We ran DFT-r2SCAN on Sr<sub>3</sub>Ag<sub>7</sub>In<sub>2</sub> (R-3m) and found that its average volume of strontium atoms by Bader partitioning is 20.7 Å3, its average volume of silver atoms by Bader partitioning is 24.9 Å3 and its average volume of indium atoms by Bader partitioning is 24.1 Å3.
We ran DFT-r2SCAN on YScCo₂Al (Imm2) and found that its average volume of yttrium atoms by Bader partitioning is 15.4 Å3, its average volume of scandium atoms by Bader partitioning is 12.1 Å3, its average volume of cobalt atoms by Bader partitioning is 22.1 Å3 and its average volume of aluminum atoms by Bader partitioning is 15.2 Å3.
We ran DFT-r2SCAN on La<sub>3</sub>Mg<sub>4</sub>Ir<sub>4</sub> (Immm) and found that its average volume of lanthanum atoms by Bader partitioning is 21.7 Å3, its average volume of magnesium atoms by Bader partitioning is 6.5 Å3 and its average volume of iridium atoms by Bader partitioning is 36.2 Å3.
We ran DFT-r2SCAN on Sc<sub>3</sub>Au<sub>9</sub>Zn<sub>2</sub> (Immm) and found that its average volume of scandium atoms by Bader partitioning is 10.7 Å3, its average volume of gold atoms by Bader partitioning is 22.3 Å3 and its average volume of zinc atoms by Bader partitioning is 12.0 Å3.
We ran DFT-r2SCAN on Sc<sub>8</sub>Au<sub>2</sub>C<sub>3</sub>N<sub>3</sub> (P-3m1) and found that its average volume of scandium atoms by Bader partitioning is 9.7 Å3, its average volume of gold atoms by Bader partitioning is 27.0 Å3, its average volume of carbon atoms by Bader partitioning is 16.8 Å3 and its average volume of nitrogen atoms by Bader partitioning is 14.9 Å3.
We ran DFT-r2SCAN on Mg<sub>12</sub>In<sub>6</sub>Ga (R-3) and found that its average volume of magnesium atoms by Bader partitioning is 10.8 Å3, its average volume of indium atoms by Bader partitioning is 44.9 Å3 and its average volume of gallium atoms by Bader partitioning is 36.7 Å3.
When MgVPd<sub>6</sub> (P4/mmm) is calculated with DFT-r2SCAN, the average volume of magnesium atoms by Bader partitioning is 5.4 Å3, the average volume of vanadium atoms by Bader partitioning is 9.9 Å3 and the average volume of palladium atoms by Bader partitioning is 17.2 Å3.
When La<sub>4</sub>InSi<sub>3</sub> (Pmm2) is calculated with DFT-r2SCAN, the average volume of lanthanum atoms by Bader partitioning is 26.3 Å3, the average volume of indium atoms by Bader partitioning is 30.9 Å3 and the average volume of silicon atoms by Bader partitioning is 28.6 Å3.
When Ni<sub>9</sub>AlGe<sub>2</sub> (P4/mmm) is calculated with DFT-r2SCAN, the average volume of nickel atoms by Bader partitioning is 11.4 Å3, the average volume of aluminum atoms by Bader partitioning is 5.0 Å3 and the average volume of germanium atoms by Bader partitioning is 12.3 Å3.
When Pu (P2<sub>1</sub>/m) is calculated with DFT-r2SCAN, the average volume of plutonium atoms by Bader partitioning is 24.3 Å3.
We ran DFT-r2SCAN on Hf4NiRh (I422) and found that its average volume of hafnium atoms by Bader partitioning is 17.7 Å3, its average volume of nickel atoms by Bader partitioning is 17.9 Å3 and its average volume of rhodium atoms by Bader partitioning is 22.2 Å3.
When CsK2V3F12 (P-1) is calculated with r²SCAN+U, the average volume of cesium atoms by Bader partitioning is 31.2 Å3, the average volume of potassium atoms by Bader partitioning is 21.5 Å3, the average volume of vanadium atoms by Bader partitioning is 7.9 Å3 and the average volume of fluorine atoms by Bader partitioning is 15.4 Å3.